Simulation summary

CuPt-type GaInP$_2$, under biaxial strain of +2% in the (0001) plane, other dimensions fixed by DFT-PBE => lowest optical phonon at the zone centre (negative if imaginary) 65.72 cm⁻¹
cubic Cd$_2$C [Fm$\bar{3}$m, No. 225] by DFT-r2SCAN => lowest optical phonon at the zone centre (negative if imaginary) 141.2 cm⁻¹